When the (11$\bar{2}$0) surface of Ru$_2$Co$_3$Ni$_2$ (R3m) (slab thickness = 5.1 Å) is calculated with GGA-PBEsol, the net magnetization is 0.9 μB per atom.

When Ca2NiO4 (Fd-3m) is calculated with WC, the net magnetization is 0.6 μB per atom.

We ran HSE on a (101)-oriented slab of MnFe$_2$Al$_3$ (~8 Å thick ({310} of the parent cubic lattice), outermost Al replaced by Cd) and found that its net magnetization is 1.2 μB per atom.

We ran GGA-PBEsol on the (100) surface of CrPd$_8$ (I4/mmm) (slab thickness = 4.1 Å) (remark: not the ground state) and found that its net magnetization is 0.3 μB per atom.

We ran HSE on the (010) surface of Nb$_2$Co$_3$Cu (Ama2) (slab thickness = 12.3 Å) and found that its net magnetization is 1.0 μB per atom.

We ran mBEEF on DyAgPb (P6$_3$mc) and found that its net magnetization is 1.6 μB per atom.

When the (100) surface of Fe3Ni2 (Pmna) (6.0 Å film) is calculated with DFT-LDA, the net magnetization is 1.9 μB per atom.

When Fe$_4$Pt$_5$ (I4/mmm) is calculated with r²SCAN+rVV10, the net magnetization is 1.7 μB per atom.

We ran r²SCAN on a (100) film of VRhAs (about 12 Å thick, with P for the outermost As) and found that its net magnetization is 0.6 μB per atom.

We ran HSE on the (110) surface of Cs$_2$NaTiCl$_6$ (Fm$\bar{3}$m) (slab thickness = 10.9 Å) and found that its net magnetization is 0.1 μB per atom.

We ran r²SCAN on a (101)-oriented slab of GdCo$_2$B$_2$ (around 10 Å in thickness) (remark: doubtful) and found that its net magnetization is 1.4 μB per atom.

When the (100) surface of Fr$_2$MoOCl$_5$ (I4mm) (slab thickness = 3.6 Å) is calculated with HSE, the net magnetization is 0.1 μB per atom.

When the (100) surface of Li$_3$UO$_4$ (I4/mmm) (slab thickness = 8.9 Å) is calculated with HSE, the net magnetization is 0.1 μB per atom.

We ran optB88-vdW on BaCuMnSe$_3$ (Cmcm) and found that its net magnetization is 0.7 μB per atom.

We ran BEEF-vdW on the (110) surface of Fe8Ga (I4/mmm) (11.9 Å film) and found that its net magnetization is 2.2 μB per atom.

When a sheet of HfZrV2S8 (C2/m) (1 layer) is calculated with r²SCAN+D3(BJ), the net magnetization is 0.2 μB per atom.

We ran r²SCAN on IrCo (P$\bar{3}$m1) and found that its net magnetization is 1.0 μB per atom.

We ran optPBE-vdW on Cs$_2$KMoBr$_4$Cl$_2$ (I4/mmm) and found that its net magnetization is 0.3 μB per atom.

When Co$_2$FeNi$_6$ (P$\bar{1}$) is calculated with GGA-PBEsol, the net magnetization is 1.1 μB per atom.

When PuPd$_2$Si$_2$ (I4/mmm) is calculated with OFR2 (remark: not the ground state), the net magnetization is 1.0 μB per atom.

When the (11$\bar{2}$0) surface of Co$_4$Pd (R$\bar{3}$m) (slab thickness = 6.3 Å) is calculated with r²SCAN, the net magnetization is 1.6 μB per atom.

When the (100) surface of CaFeNiSi$_2$ (I$\bar{4}$m2) (slab thickness = 7.7 Å) is calculated with r²SCAN, the net magnetization is 0.4 μB per atom.

When a (100)-oriented slab of Fe$_2$Co$_3$Ni$_2$ (~8 Å thick, indexed on the ordered crystal's axes, outermost Fe replaced by Mn) is calculated with HSE, the net magnetization is 2.1 μB per atom.

We ran HSE on CoPdNi4 (Cmmm) (remark: doubtful: the cell isn't fully relaxed) and found that its net magnetization is 1.0 μB per atom.